Simulation summary

ordered In0.5Ga0.5S (space group Cm), 2D form, 2L / HSE06+D3 (remark: doubtful) / IP: 5.9 eV
Rb3Mn2Br7(001) surface (space group I4/mmm), 13.6 Å slab / r2SCAN+rVV10 (remark: not the ground state) / IP: 4.5 eV
Mg2Cd3S3Se2(11-20) surface (space group R3m), 8.3 Å slab / DFT-HSE06 / IP: 6.4 eV
ScSbSe2Te, 2D form / MVS (remark: doubtful) / IP: 5.1 eV
ZrS2Br2, neutral Vac_{S} (site 2 of 2) in a sheet, 30-atom supercell / HISS (remark: doubtful) / IP: 7.2 eV
Sr2HfTe4 (space group Pbam), (010) surface, 13.1 Å film / DFT-HSE06 / IP: 4.9 eV
ZnHfN2 (space group I-42d), (110) surface, 8.3 Å film / DFT-HSE06 / IP: 4.5 eV
Cd3HgS2Te2 (space group P3m1), (11-20) surface, 6.5 Å film / BEEF-vdW / IP: 5.8 eV